DFT results

monoclinic Sb₄S₃Te₃ in Cm, monoclinic | r2SCAN+D3(BJ)-ATM | calculated minimum direct energy gap: 0.645 eV
orthorhombic CoNi₃Si₈ in Pmmm, orthorhombic, V_Ni⁰ (site 1 of 2), 24-atom supercell, referenced to the pure elements | PBEsol | E_form: 2.6 eV
TiMoSi2 in Pmm2, Ge substituting for Si (next to 2 Mo, 6 Si and 4 Ti), 1 in 16 | PBEsol (remark: doubtful: it includes the strain energy of another functional's geometry) | substitution energy E_sub: 0.4 eV
calcite-type ZnCO₃ | PBEsol | lattice parameter a: 4.665 Å | unit-cell edge length c: 14.88 Å [experiment: a = 4.653, c = 15.025 Å (calcite type (smithsonite), 299 K, X-ray diffraction)]